{"formula": "CoCu3C6N6", "sg": "P-31m", "xc": "GGA-PBEsol", "calculated Eg [eV]": 2.60}